Ag3BiCsRb2Sb (R3m)
functional: HLE17
calculated lowest direct bandgap: 1.859 eV